Calculated properties

When Nb4W3 (Fmmm, orthorhombic) is calculated with PET-MAD-S 1.6 (machine-learned potential), the average volume per atom is 17.2 Å^3/atom.